Calculated properties

- orthorhombic AlCu$_2$Ti$_3$ in Pmmn, No. 59, +0.8% uniaxial strain parallel to [010]: r2SCAN unit-cell parameter a 2.895 Å, lattice constant b 8.704 Å, c-axis lattice parameter 7.110 Å, density 5.519 g/cm³, average distance from each atom to its closest neighbor 2.604 Å, distance from titanium to the closest atom in its first coordination shell 2.698 Å
- orthorhombic PdFe$_7$ in Cmmm, No. 65, -1% uniaxial strain parallel to [100]: PBE unit-cell parameter a 2.877 Å, lattice constant b 4.178 Å, c-axis lattice parameter 16.30 Å, density 8.430 g/cm³, average distance from each atom to its closest neighbor 2.458 Å, distance from palladium to the closest atom in its first coordination shell 2.536 Å